First-principles data

According to r²SCAN on HSE06 geometries, Mn incorporated on the Ga sublattice in gallium arsenide (GaAs) (charge 0, spin 2, about C3v symmetry, nucleus: As with 3 Ga at 2.43 to 2.44 Å and 1 Mn at 2.52 Å, 2.52 Å from the atom with the most spin) has a ⁷⁵As NQCC of -28.4 MHz and a spin-up minus spin-down electron count in the atom's Voronoi cell of -0.102 electrons.